bare (110) face of tungsten, reaction Ru(EtCp)2 → C14H17Ru* + H* (by C-H scission; Ru(EtCp)2 = bis(ethylcyclopentadienyl)ruthenium) at a full inhibitor layer of acetylacetone (enol) (bound by Hacac → C5H7O2* + ½ H2; 2.7 per nm²), 1.48 nm² surface unit cell | r2SCAN+rVV10 (remark: an unconfirmed saddle) | Bader charge of the reacting W atom at the transition state 0.33 e | Bader charge of the reacting C atom at the transition state -0.26 e | Bader charge of the reacting H atom at the transition state -0.20 e